Simulation summary

At the PET-OMAD-S (machine-learned potential) level, Ca4S3Se (space group Pm-3m) shows a heat of formation of -2.2 eV atom⁻¹.